Computed values

BN (#216), Mg_B–H_i pair, charge -1, spin 1/2, about C3v symmetry, nucleus: B with 4 N at 1.51 to 1.61 Å and 1 H at 1.61 Å, 1.61 Å from the atom with the most spin, mean of 3 alike / DD-PBE0 on HSE06 geometries (remark: this charge is never the stable one) / isotropic ¹¹B hyperfine coupling constant: 2.93 MHz / axial part b of the boron-11 hyperfine tensor (where A∥ = a + 2b): 2.19 MHz / ¹¹B quadrupolar coupling constant C_Q: -0.67 MHz / spin-up minus spin-down electron count in the atom's Voronoi cell: 0.003 electrons